We ran PET-OMAD-S (machine-learned potential) on a sheet of TaMoTe2Se2 and found that its energy of mixing from TaMoTe4 and TaMoSe4 as such sheets is -4.519 meV/atom.